## delafossite LaCuO2 [R-3m], W substituting for Cu, 1 in 8
r2SCAN meta-GGA results
remark: doubtful: the run may have ended in a false, metastable or unconverged electronic or spin state
substitution energy: 3.2 eV